Tl2SrZn2S4 [#12] by GW (G₀W₀@PBE) => theoretical energy band gap 2.76 eV
Li2NiBr5 [#8], (010) plane strained biaxially by +1.6%, remaining dimensions unchanged by DFT-PBEsol => theoretical energy band gap 0.20 eV
KBi2NbSe6 [#12] by mBEEF => theoretical energy band gap 0.29 eV
AgC2Se2O6F6 [#2] by rev-vdW-DF2 => theoretical energy band gap 0.00 eV
Ga4Te2SeS [Pm], +1% uniaxial strain along [010] by HSE06+D3 => theoretical energy band gap 1.09 eV
FrAg2CuSe2 [#12] by DD-RSH-CAM => theoretical energy band gap 3.65 eV
P4SO6 [#14] by HSE06+D3(BJ) => theoretical energy band gap 4.60 eV
TaNb2W4Ru [R-3m] by DFT-HSE06 => theoretical energy band gap 0.00 eV
Fe7Co3 [#156] by PBEsol+DMFT => theoretical energy band gap 0.00 eV
YAuOSe [Cmme] by GW (G₀W₀@r2SCAN) => theoretical energy band gap 0.87 eV
MnRu4Pb3 [#139], biaxially strained by +1.6% in the (001) plane by PBEsol+DMFT => theoretical energy band gap 0.00 eV
PICl6 [#113] by r2SCAN+D3(BJ) => theoretical energy band gap 2.53 eV
NaAg2PCl6 [#146] by rev-vdW-DF2 => theoretical energy band gap 2.13 eV
HfPd [#51] by WC => theoretical energy band gap 0.00 eV
Ge6Si5C3 [Cm], at 8 GPa by DFT-HSE06 (remark: doubtful) => theoretical energy band gap 0.22 eV
Ti2Se [#194] by DFT-HSE06 => theoretical energy band gap 0.00 eV
CoI3 [C2/m], -1.6% uniaxial strain along [010] by DFT-HSE06 => theoretical energy band gap 1.52 eV
LaYO3 [#148], biaxially strained by +0.75% in the (11-20) plane by TPSS => theoretical energy band gap 4.22 eV
BaMoPO6 [#163] by DFT-PBEsol (remark: doubtful: the gap is so narrow that the bands may be crossed or inverted) => theoretical energy band gap 0.13 eV
C14H10Cl4FeO2S7 [#2] by HISS => theoretical energy band gap 0.63 eV
Mg3SSe2 [#156] by DFT-HSE06 => theoretical energy band gap 3.75 eV
Li3AgH4Se4 [#3] by DFT-HSE06 => theoretical energy band gap 3.27 eV
C6H14N8NiO2 [#14], 4 GPa by rev-vdW-DF2 => theoretical energy band gap 1.08 eV
TiB [Pnma], +3% uniaxial strain along [100] by BEEF-vdW => theoretical energy band gap 0.00 eV [measured: unstrained TiB (Pnma): band gap 0 eV (a metal, no gap)]
Ba3NiRu2Ir3As6 [#22] by DFT-HSE06 => theoretical energy band gap 0.00 eV
LaPd6Bi [#123] by WC => theoretical energy band gap 0.00 eV
Ca2SOCl2 [#5] by HSE12s => theoretical energy band gap 3.66 eV
NbPt2SSe5 [#156], 1 GPa by HSE06+D3(BJ) => theoretical energy band gap 0.00 eV
TaPCl [Cm], +1% biaxial strain in the (001) plane by r2SCAN+D3(BJ) => theoretical energy band gap 0.00 eV
SiH3F [#14], strained +0.75% in shear between [001] and [010] by HSE06+D3 => theoretical energy band gap 7.61 eV
TaPd2Au [#139] by DFT-HSE06 => theoretical energy band gap 0.00 eV
Cu3BiO4 [I-42m] by DFT-HSE06 => theoretical energy band gap 0.00 eV